{"compound": "GaAlNAs", "space_group": "P3m1", "system": "(112̄0) face, 5.3 Å film", "method": "LDA", "VBM depth below vacuum [eV]": 5.12}
{"compound": "Cd₃Br₄Cl₂", "space_group": "P1̄", "system": "nanosheet, 1 layer", "method": "r2SCAN+D3(BJ)", "VBM depth below vacuum [eV]": 7.74}
{"compound": "ordered Ge₀.₅Si₀.₅P", "space_group": "Cm", "system": "nanosheet, 2 layers", "method": "PBE+D3(BJ)", "VBM depth below vacuum [eV]": 5.05}
{"compound": "MoSeTe", "space_group": "R3m", "system": "nanosheet, 1 layer", "method": "optB86b-vdW", "remark": "doubtful", "VBM depth below vacuum [eV]": 5.71}